Simulation summary

interfacial Ru in the Ir(111)/Ti-TiN(111) coincidence interface (Ti-terminated TiN), preferred site, area per solute 1.02 nm², surface cell ratio 16:13, relative rotation 13.9°, residual TiN strain 0.8% / 0.8%; r2SCAN meta-GGA (remark: an idealized interface, with no sites tried inside the TiN); shortest Ru-Ir distance from the solute 2.67 Å; Bader charge of the Ru solute 0.37 e; Hirshfeld magnetic moment of the Ru solute 0.00 μB; Voronoi volume of the Ru solute 13.9 Å³